Calculations on LiLaS2 (P3m1) with r2SCAN+rVV10 yield an ε(0) of 12.5.

Calculations on monoclinic Ca$_2$PdTiO$_6$ (P2$_1$/c, no. 14) with DFT-r2SCAN yield an ε(0) of 38.7.

Calculations on tetragonal RbVTeO$_6$ (P4$_1$, no. 76) with DFT-r2SCAN yield an ε(0) of 25.3.

With DFT-r2SCAN, we obtain for triclinic Er$_4$Hf$_3$O$_{12}$ (P-1, no. 2) an ε(0) of 17.1.

Calculations on monoclinic RbAuBr$_3$ (C2/m, no. 12) with r2SCAN+rVV10 yield an ε(0) of 14.8.

Calculations on monoclinic Tl$_2$CO$_3$ (C2/m, no. 12) with DFT-HSE06 yield an ε(0) of 12.3.

With DFT-HSE06, we obtain for tetragonal BaO$_2$ an ε(0) of 15.8. Measurements on it find a static permittivity of 10.7 (298 K, at 2 MHz).

Calculations on M-fergusonite SmTaO$_4$ with DFT-r2SCAN yield an ε(0) of 19.2.